Calculated properties

- MgCdHg2S4 (P3m1): hybrid DFT (HSE06) calculated band gap 1.09 eV
- IrBr2I2 (Cmmm): HSE06+D3(BJ) (remark: doubtful: it includes the strain energy of another functional's geometry) formation energy from the elements -0.46 eV per atom
- orthorhombic Cu4Zn3 (Immm): DFT (r2SCAN) mean density of states in a window of roughly ±0.2 eV centred on EF 0.257 states/eV per atom
- trigonal Zr2SnSe6 (P-31m): optB88-vdW lowest zone-centre optic mode frequency (negative when imaginary) 28.02 cm-1
- trigonal Hf2SeS (P-3m1): vdW-DF-cx mean density of states in a window of roughly ±0.4 eV centred on EF 0.337 states/eV per atom
- rhombohedral CsHgN3O6 (R3), -1.5% biaxial strain in the (0001) plane: HSEsol calculated band gap 2.48 eV
- triclinic FePt3Ni2 (P1), P1 order: DFT (LDA) mean density of states in a window of roughly ±0.4 eV centred on EF 1.136 states/eV per atom, spin polarization near the Fermi level -37.26 %, maximum site-projected spin moment 2.989 μ_B
- sigma-phase Ta2Al, -1.2% biaxial strain in the (001) plane: DFT (r2SCAN) mean density of states in a window of roughly ±0.4 eV centred on EF 0.563 states/eV per atom, strain-induced change in total energy 5.837 meV per atom, mean in-plane stress σ∥ (positive = tensile) -4.693 GPa
- monoclinic Ca2Zr3O8 (C2/m): SevenNet-l3i5 (machine-learned potential) (remark: without LO-TO splitting) top zone-centre optical mode 615 cm-1
- Sn5Ge3Si2 (Imm2): DFT-PBEsol average volume per atom 27.9 Å^3/atom
- orthorhombic Y3GaO6 (Cmc2_1): HLE17 conduction-band effective mass 0.60 m_e
- rhombohedral CdCr2GeO6 (R3), on the lattice of CdCr2SnO6: hybrid DFT (HSE06) calculated band gap 3.79 eV
- Sc5RhZn4 (P4/mmm): MS2 mean density of states in a window of roughly ±0.2 eV centred on EF 0.758 states/eV per atom
- orthorhombic SnGe2Pb2 (Imm2): DFT (r2SCAN) mean density of states in a window of roughly ±0.2 eV centred on EF 0.168 states/eV per atom
- TaAuGa2 (P4/mmm): DFT (r2SCAN) mean density of states in a window of roughly ±0.2 eV centred on EF 0.295 states/eV per atom, Fermi-surface average of vF 5.988 10⁵ m/s, Hill shear modulus 46.38 GPa, Hill-averaged Young's modulus 126.8 GPa, elastic constant C11 207.8 GPa, elastic constant C12 160.2 GPa
- tetragonal Ca2VInAl2S8 (P-42m): DFT (r2SCAN) (remark: doubtful) conduction-band effective mass 1.39 m_e